Calculated properties

A vacancy of S in zinc-blende ZnS (F-43m) (net spin 1 μB at charge +1 and 0 μB at charge 0) was studied in DD-r2SCAN (remark: one charge is never the lowest (negative U); one vibration describes it poorly; such values missed their lab check), where its Huang Rhys factor (charge +1, from the geometry of charge 0) equals 140, its effective phonon energy (charge +1, along the +1/0 configuration coordinate) equals 9 meV, its Huang Rhys factor (charge 0, from the geometry of charge +1) equals 89, its effective phonon energy (charge 0, along the +1/0 configuration coordinate) equals 14 meV and its emission width at 0 K (electron capture at charge +1) equals 0.25 eV.
Within r2SCAN-D4/SMD//B3LYP-D4, the reaction of aqueous OH⁻ and N(CH3)4⁺ with Si(OSiH3)2(SiH3)-H that breaks its Si-H bond (a cluster representing the native oxide on silicon) (1 M pre-complexed etchant, +3 explicit H2O, associative route) (remark: this method missed its lab check; in ωB97M-V/SMD it lies below a neighboring minimum, so is no barrier from that side) is found to have a Gibbs energy of the third transition state relative to the separated reactants (H transfer, 25 °C) of -10.0 kJ/mol.